* WMo3S8 in P-6m2: DFT (LDA) computed minimum direct band gap 1.583 eV
* monoclinic HfO$_{7}$TiY$_{2}$ in Cm, monoclinic, -3% biaxial strain in the (010) plane, other dimensions held: DFT-PBEsol hole effective mass m$_{h}$* harmonically averaged over directions 1.456 m_0
* orthorhombic CN$_{2}$Ta$_{3}$ in Amm2, orthorhombic: DFT-PBEsol mass density 14.86 g/cm3, average nearest-neighbor distance ⟨d$_{NN}$⟩ 2.215 Å
* orthorhombic AuCoMg in Amm2, orthorhombic, at 5 GPa: DFT-PBE unit-cell edge length a 4.285 Å, cell length b 8.456 Å, lattice parameter c 4.974 Å, mass density 10.33 g/cm3, average nearest-neighbor distance ⟨d$_{NN}$⟩ 2.581 Å, minimum first-shell distance around Mg 2.650 Å
* LiScS2 in P3m1, +1.5% biaxial strain in the (0001) plane: PBE+D3(BJ) perpendicular strain ε$_{⊥}$ along the (0001) normal -1.614 %
* orthorhombic GaK$_{2}$NaP$_{2}$ in Ibam, orthorhombic, +3% uniaxial strain along [010], other dimensions held: revPBE CBM effective mass 0.18 m_0
* monoclinic C$_{4}$Hf$_{2}$WZr in C2/m, monoclinic: DFT-PBE average W-site bond length (6 nearest neighbors) 2.237 Å
* SnTaTe$_{4}$, 2D form: DFT-PBEsol (remark: doubtful) average DOS within approximately ±0.2 eV of the Fermi level 0.282 states/eV per atom
* monoclinic ordered W$_{0.25}$Mo$_{0.75}$S$_{0.75}$Te$_{1.25}$ in Pm, monoclinic, at 4 GPa: DFT (LDA) hole effective mass m$_{h}$* harmonically averaged over directions 1.937 m_0
* monoclinic Se$_{5}$TaV in C2/m, monoclinic: DFT-PBE magnetization M 0.11 μB/atom
* trigonal C$_{3}$Ge$_{2}$SnTa$_{4}$ in P3m1, trigonal: DFT-r2SCAN average DOS within approximately ±0.2 eV of the Fermi level 0.452 states/eV per atom
* wurtzite InAs in P63mc, -1% uniaxial strain along [1-100]: GFN1-xTB (tight binding) strain energy E$_{s}$ 0.376 meV per atom, uniaxial stress (tension positive) -0.432 GPa
* trigonal S$_{4}$Se$_{4}$Sn$_{3}$Zr in P$\bar{3}$m1, trigonal: PET-OMAD-S+D3(BJ) (machine-learned potential) mean atomic volume 22.3 Å³ per atom
* B2 RhTi: SCAN average DOS within approximately ±0.2 eV of the Fermi level 1.342 states/eV per atom, average band velocity magnitude at E$_{F}$ 3.613 10⁵ m/s
* monoclinic In$_{6}$Se$_{7}$ in P2$_{1}$/m, monoclinic, at 6 GPa: DFT-PBEsol average DOS within approximately ±0.4 eV of the Fermi level 0.146 states/eV per atom
* Li4TiS4 in I-42m: DFT-PBEsol CBM effective mass 1.03 m_0